BAl₂N₃ (Cc) was studied in r²SCAN, where its static dielectric constant κ equals 9.
Within GGA-PBEsol, InSnSb (P3m1) (+1.5% uniaxial strain along [0001], other dimensions held) is found to have a lowest ω_opt(Γ) (< 0 if imaginary) of 80.60 cm^-1.
Ga₂AlNP₂ (P3m1) (ε_biax = +2% in the (0001) plane) was studied in r²SCAN, where its out-of-plane strain normal to (0001) equals -0.880 %.
Within GGA-PBEsol, Zr₂TaSiC₄ (P3m1) is found to have an E_form of 0.0 eV atom⁻¹.
Within PET-MAD-S 1.6 (machine-learned potential), ordered Cd₀.₂₅Zn₀.₇₅S₀.₇₅Te₀.₂₅ (P3m1) is found to have a lowest ω_opt(Γ) (< 0 if imaginary) of 41.11 cm^-1.
indium antimony telluride (P-3m1) was studied in HSE, where its calculated electronic band gap equals 0.0 eV.
CaLaAl2Si2 (P-3m1) was studied in HSE, where its calculated electronic band gap equals 0.0 eV.
Within HSE12, LiCuSc2S4 (I-42m) is found to have a volume per atom of 22 Å3/atom.